| crystal | symmetry | case | method | enthalpy relative to the Pmmm phase [meV atom⁻¹] |
|---|---|---|---|---|
| BaKI2Br | Pmmm, #47 | at 1.5 GPa, starting from the P21/m structure | GGA-PBEsol | -168.1 |